[rev-vdW-DF2//r2SCAN+rVV10] OH-terminated hexagonal La2O3(0001) at a coverage of 10.0 OH nm⁻², inhibitor layer of aniline (bound by aniline + OH* → C6H6N* + H2O), 1.20 nm² surface unit cell (remark: r2SCAN+rVV10 missed its lab check on layers' densities and losses; sensitive to the site; the full layer is unfavourable at 200 °C and 100 Pa; the slab has a lower form): ΔE_rxn per added molecule, 2.5 → 3.3 nm⁻² = 0.74 eV, ΔE_rxn per added molecule, 3.3 → 4.2 nm⁻² = 1.16 eV
[optB88-vdW on rev-vdW-DF2 geometries] clean alpha-Al2O3 (0001), ordered monolayer of the carboxylic acid C13H26O2 (R-COOH → RCOO* + H*, R = dodecyl, H* on a surface anion) (remark: not checked against measurements; a small difference, which magnifies errors): differential reaction energy per molecule from 2.56 to 3.41 molecules/nm² (negative = favorable) = -4.5 eV, differential reaction energy per molecule from 3.41 to 5.11 molecules/nm² (negative = favorable) = -3.3 eV